Calculated properties

[r2SCAN with a full core hole] low-density amorphous InGaZnO₄ (5.24 g/cm³), O atom (neighbours Ga at 2.05 Å (which has 5 O), In at 2.16 Å (5 O), In at 2.21 Å (4 O), In at 2.23 Å (5 O); 2.44 Å from the defect) at an O vacancy (charge 0; the missing O was bonded to 2 In and 1 Ga; nearest metals In at 2.4 Å, In at 2.5 Å, Ga at 3.1 Å, Ga at 3.4 Å and In at 3.5 Å), broadening of 1 eV, energy axis shifted so the ZnO peak matches experiment (remark: not checked against measurements; a learned potential made the glass): cross section at the 1st of 4 maxima in the O K-edge NEXAFS spectrum = 1.15 Mb, maximum cross-section σ_max of O K-edge absorption peak 2 of 4 = 0.89 Mb, peak absorption cross section σ_peak at the oxygen K edge (3rd peak out of 4) = 0.48 Mb, maximum cross-section of the 4th of 4 peaks in the O K-edge absorption spectrum = 0.37 Mb
[r2SCAN with half a core hole] a-GaZnO (Ga:Zn = 2:1), O atom (neighbours Ga at 1.82 Å (which has 5 O), Zn at 1.90 Å (4 O), Zn at 1.94 Å (4 O)), defect-free quenched configuration #3, spectral broadening 1 eV, measured ZnO peak used as the energy calibration standard (remark: not checked against measurements; a learned potential made the glass): cross section at the 1st of 2 maxima in the O K-edge NEXAFS spectrum = 1.35 Mb, maximum cross-section σ_max of O K-edge absorption peak 2 of 2 = 0.80 Mb
[LAK with a full core hole on r2SCAN geometries] a-GaZnO (Ga:Zn = 1:1), O atom (neighbours Ga at 1.86 Å (which has 4 O), Ga at 1.90 Å (4 O), Zn at 1.93 Å (4 O)), defect-free quenched configuration #7, spectral broadening 1 eV, measured ZnO peak used as the energy calibration standard (remark: not checked against measurements; a learned potential made the glass): cross section at the 1st of 2 maxima in the O K-edge NEXAFS spectrum = 1.44 Mb, maximum cross-section σ_max of O K-edge absorption peak 2 of 2 = 0.91 Mb
[LAK with a full core hole on r2SCAN geometries] amorphous multicomponent oxide with In, Ga and Zn cations in a mole ratio of 3:2:1, O atom (neighbours Zn at 2.05 Å (which has 5 O), Ga at 2.09 Å (5 O), In at 2.23 Å (6 O), In at 2.26 Å (6 O)), defect-free quenched configuration #1, spectral broadening 1 eV, measured ZnO peak used as the energy calibration standard (remark: not checked against measurements; a learned potential made the glass): cross section at the 1st of 3 maxima in the O K-edge NEXAFS spectrum = 1.02 Mb, maximum cross-section σ_max of O K-edge absorption peak 2 of 3 = 0.79 Mb, peak absorption cross section σ_peak at the oxygen K edge (3rd peak out of 3) = 0.38 Mb
[r2SCAN with a full core hole] a-InZnO (In:Zn = 1:2), O atom (neighbours Zn at 1.93 Å (which has 4 O), In at 2.05 Å (5 O), In at 2.13 Å (6 O); 3.23 Å from the defect) at an O vacancy (charge +2; the missing O was bonded to 3 Zn; nearest metals Zn at 2.1 Å, Zn at 2.2 Å, Zn at 2.8 Å, Zn at 2.8 Å and Zn at 3.2 Å), broadening of 1 eV, energy axis shifted so the ZnO peak matches experiment (remark: not checked against measurements; a learned potential made the glass): cross section at the 1st of 2 maxima in the O K-edge NEXAFS spectrum = 0.70 Mb, maximum cross-section σ_max of O K-edge absorption peak 2 of 2 = 0.96 Mb